CsYO2 (P63/mmc, no. 194), at 6 GPa; GGA-PBEsol; mean atomic volume 16.9 Å³ per atom
GeSiCSn (R3m, no. 160), (10-10) biaxial strain, ε = -1.2%; GGA-PBE; mean atomic volume 18.7 Å³ per atom
AgCuO2 (C2/m, no. 12), (001) biaxial strain, ε = -1%; GGA-PBE (remark: doubtful: the result may have an error that comes from the set-up or the analysis); ε⊥ (normal to the (001) plane) 1.542 %
VNbP2 (P3m1, no. 156), at 6 GPa; r²SCAN; computed bandgap 0.00 eV